Within LDA, wurtzite AlN with a B cation site fraction of 8.33% and every dopant column along c fully occupied (zero stress, Al$_{44}$B$_{4}$N$_{48}$ supercell, lowest-energy unconstrained polarization switching path found for 48 formula units) (remark: not checked against measurements) is found to have a barrier height for polarization switching of 87.2 meV per formula unit.